Calculated properties

Q: What does r2SCAN+rVV10 give for B on Hf's site in 1T-HfS2 (space group P-3m1)?
A: The closest boron–sulfur distance, charge state +1 is 1.83 Å, the B displacement from the ideal lattice site, charge state +1 is 1.35 Å, the closest boron–sulfur distance, charge state -1 is 1.84 Å and the B displacement from the ideal lattice site, charge state -1 is 1.26 Å.